DFT results

With PBEsol ΔSCF on r2SCAN+rVV10 geometries, we obtain for an O atom (in C3HCoNO4; bonded to C; accepting an H bond from O; one of 3 alike) of reacted Co(CO)3(NO) (turned into C3HCoNO4 (with H from the slab, on Si)) on OH/H-terminated Si(100)-(2×1) (one of each per dimer, all OH on the same side of the dimer row) (adsorbed at an areal density of 0.85/nm²) (remark: not checked against measurements; the surface is metastable, as it has a lower form; other products may be lower) a ΔBE(O 1s) vs. O bonded to C in Co(CO)3(NO)(g) of -2.67 eV.
Calculations on Pd segregated to the (21-31) twin boundary of hcp Ru (Ru substitutional site, 2.2 Å off the boundary plane, 1 solute/0.93 nm²) with r2SCAN meta-GGA (remark: this method missed its lab check) yield an energy of the segregated solute minus that of the solute on a substitutional site in bulk Ru of -0.30 eV.
With HSE06 hybrid DFT, we obtain for a Ta–Al defect pair (Ta_Hf–Al_Zr) in HfZrO4 (space group Pc) (polar orthorhombic polymorph, (001) planes occupied alternately by hafnium and zirconium, defect with net charge +1, electron spin 1/2 and symmetry close to C1) (remark: a lower, rearranged state exists) a N↑ − N↓ summed over all Al atoms of -0.01 electrons, a N↑ − N↓ summed over all Hf atoms of -0.01 electrons, a N↑ − N↓ summed over all O atoms of 1.03 electrons, a N↑ − N↓ summed over all Ta atoms of 0.00 electrons and a N↑ − N↓ summed over all Zr atoms of -0.01 electrons.
With r2SCAN meta-GGA, we obtain for an O atom (bonded to 2 In and 2 Ga; 3.41 Å from the defect) at interstitial H (charge +1; as a hydroxyl; nearest metals Ga at 2.5 Å, In at 2.6 Å, Ga at 2.6 Å, In at 2.7 Å and In at 2.9 Å) in amorphous In-Ga mixed oxide with a molar In-to-Ga ratio of 1:2 (remark: such values missed their lab check; a learned potential made the glass) an electric quadrupole coupling constant C_Q of the O-17 nucleus of 1.17 MHz and a quadrupolar asymmetry of 0.68.
With r2SCAN+rVV10, we obtain for the band of the antisymmetric N-C stretch of CH3 bonded to N (mixed with the rock of CH3 bonded to N; one mode per cell) at the reacting site after the step SiMe3(NMe2) → SiMe3* + NMe2* on W(110), with half a layer of O in threefold hollows (2×1) (1.1 nm² cell) (remark: the product may have lower forms) an average length of the bonds undergoing the stretching vibration of 1.468 Å, a Cartesian IFC between the bonded atoms in the bond direction of 17.4 eV/Å² and a contribution of the assigned motion to the band of 49 %.
With DD-PBE0 on HSE06 geometries, we obtain for N on O's site next to a vacancy of Al in theta-Al2O3 (space group C2/m) (charge +1, spin 1/2, on the Al site with 4 O at a mean 1.77 Å and the O site with 3 Al at a mean 1.83 Å, about C1 symmetry, nucleus: O with 1 N at 1.20 Å and 2 Al at 2.00 to 2.07 Å, 1.2 Å from the atom with the most spin) an isotropic ¹⁷O HFCC of -11.0 MHz, an anisotropic part b of the ¹⁷O hyperfine interaction (A∥ = a_iso + 2b) of -33.4 MHz and an atomic spin population (Voronoi partitioning) of 0.160 electrons.
Calculations on a H–Zr defect pair (H_i–Zr_Al) in wurtzite AlN (space group P6_3mc) (charge -1, Cs symmetry, local vibrational mode: the highest of 3, mainly a stretch of Zr-H) with r2SCAN meta-GGA yield a kinetic energy distribution (KED) fraction for the H atom in the defect of 0.99 and a tilt of the defect H atom's oscillation direction away from the c-axis of 78 °.
With r2SCAN+rVV10, we obtain for a Cl atom (in Cl3Si; bonded to Si; one of 2 alike) of reacted SiCl4 (split into Cl3Si (on C and Si) and Cl (on Si)) on unterminated 4H-SiC(11-20) surface (adsorbed at an areal density of 0.93/nm²) (remark: other products may be lower) a bond length d(Cl-Si) of 2.02 Å and a z coordinate relative to the highest non-hydrogen atom of the slab without adsorbate of 3.3 Å.
Calculations on the reaction O-WF4(OH)* + H2O → O-WF3(OH)2* + HF (co-reactant's ligand exchange; following O-H* + WF6 → O-WF5* + HF and then O-WF5* + H2O → O-WF4(OH)* + HF; the grafted W is bonded to one O of the surface) on α-cristobalite SiO2(101) with 4.9 single silanols per nm² (1.63 nm² cell) with HSE06-D3(BJ)//r2SCAN+rVV10 (remark: not checked against measurements) yield an E_ads before reaction (negative = bound) of -0.83 eV, a reaction energy from separated reactants to separated products of 0.26 eV, an E(separated products) − E(separated reactants) at the best site found of 0.19 eV, an E(adsorbed products before desorption) − E(separated reactants) of -0.23 eV and an energy change on desorption of the product molecule (adsorbed → gas) of 0.49 eV.
Calculations on a surface Ti atom (bonded to 5 O, and to N of the adsorbate; 0.7 Å below the adsorbate-free surface's top heavy atom) beside the adsorbed product of the step SiH3(NiPr2) → SiH3* + NiPr2* on TiO2(110) (rutile, clean surface) (adsorbed at an areal density of 0.87/nm²) with HSE06 ΔSCF on r2SCAN+rVV10 geometries (remark: its lab check passed, but had no case like this; its calibration, in a metal, may not carry over; the product may have lower forms; less sure for a transition metal in a compound) yield a Ti 2p3/2 BE (vs. E_vac of the adsorbate-free surface, one-point calibration to experiment) of 463.22 eV.
With harmonic transition-state theory on rev-vdW-DF2, we obtain for HCOOH* → HCOO* + H* on Pt(111) (remark: this method missed its lab check on barriers) a base-10 logarithm of the forward reaction rate constant in s⁻¹ at 200 °C of 8.2, a base-10 logarithm of the forward reaction rate constant in s⁻¹ at 300 °C of 8.9, a base-10 logarithm of the forward reaction rate constant in s⁻¹ at 400 °C of 9.5, a log10 of the reverse reaction rate per site in s⁻¹ at unit coverages and 300 °C of 7.8 and a log10 of the reactive sticking probability at 300 °C of -2.3.
With PBEsol on r2SCAN+rVV10 geometries, we obtain for a short-circuited TiN(111)/AlN(0001)/TiN(111) capacitor with a wurtzite film and Ti-terminated electrodes (8 cation planes thick, rock-salt TiN strained to fit the film, abrupt single-domain model, with 1/3 N removed for each outermost cation at its top interface, polarized away from the top interface) (remark: not checked against measurements) an electric field across the film thickness (negative when opposing the polarisation) of 6.9 MV/cm.
Calculations on an O–Cd defect pair (O_N–Cd_Ga) in hexagonal GaN (charge 0, atom: N with 3 Ga at 1.89 to 1.90 Å and 1 Cd at 2.16 Å, 2.2 Å from the defect) with r2SCAN meta-GGA yield a N Bader charge q (ground state) of -1.58 e and a shift in the QTAIM atomic charge of N from its value in the defect-free crystal of 0.03 e.
Calculations on Si diffusion along the coincidence interface of Rh(111) with N-terminated WC-type TaN(0001) (16:13 supercell match, relative rotation 13.9°, with the strain (1.5% and 1.5%) applied to TaN) with DFT (PBEsol) (remark: the same calculation in r2SCAN missed its lab check; an idealized interface) yield a relative stability of substitutional Si (energy above the lowest-energy Si state there) of 0.00 eV and a relative energy of the substitutional Si–vacancy pair on Rh sites, referenced to the most stable Si state there of 0.36 eV.
With LAK on r2SCAN geometries, we obtain for an O atom (neighbours Ga at 1.84 Å (which has 3 O), Ga at 1.85 Å (5 O), In at 2.24 Å (6 O); 3.25 Å from the defect) at an O vacancy holding one H (charge -1; as H on metal; the missing O was bonded to 2 Ga and 2 Zn; nearest metals Ga at 1.6 Å, Zn at 1.7 Å, Zn at 2.0 Å, Ga at 2.5 Å and Zn at 3.4 Å) in amorphous InGaZnO4 (cooled at 3 K/ps) (remark: such values missed their lab check; a learned potential made the glass; it may ionize in a larger cell; metals trap two of the electrons, and in HSE06 such forms are almost never as stable as charge +1) an electric quadrupole coupling constant C_Q of the O-17 nucleus of 3.97 MHz and a quadrupolar asymmetry of 0.65.
With HSE06-D3(BJ)//r2SCAN+rVV10, we obtain for the reaction Hf* + F* + SiH4(g) → HfH* + SiH3F(g) at a top Hf atom (originally bonded to 6 F) on HfF4(-111) (1.78 nm² cell) (remark: not checked against measurements) a ligand-uptake reaction energy of 0.84 eV.